Calculated properties

crystal & system & method & min. N-W interatomic distance, d_min [Å] & Q_Bader of solute N [e] & extra boundary-normal displacement of the grains compared with the clean boundary (positive = expansion) [Å] \\
\hline
N-doped Σ7 (321)[-111] symmetric tilt grain boundary of bcc W & interstitial, 2.66 solute atoms/nm² & r²SCAN & 2.04 & -1.52 & 0.08 \\